Computed values

DFT (r2SCAN) run on Zn8TeSe2S5 (C2) finished: bulk modulus = 70 GPa